Within r²SCAN, ZrN (space group Fm-3m) (under a constant hydrostatic tension of 2 GPa, in shear on (110) along [1-10], other stresses relaxed, stress and strain counted from the hydrostatic state) (remark: past the first instability in r2SCAN) is found to have a smallest zirconium–nitrogen separation at maximum stress between atoms that were neighbours at zero strain of 2.18 Å and a maximum Zr–N bond length at peak stress (bonds as defined in the unstrained crystal) of 2.57 Å.